First-principles data

compound  space group  system  method  remark  result
YB2C  P42/mbc  -  r²SCAN+rVV10  -  width of the hyperbolic energy window 0.00 eV; chroma C* 7; CIELAB L* 64; a* 2; b* value 7; lowest principal plasma energy 1.85 eV
NiTe2  Pa-3  wavelength: 250, thickness: 10  PBEsol, for the best-conducting or the mean polarisation  above a zero of ε1 at 1.45 eV that is too damped to count  lowest plasmon energy (best-conducting or mean polarization) 19.59 eV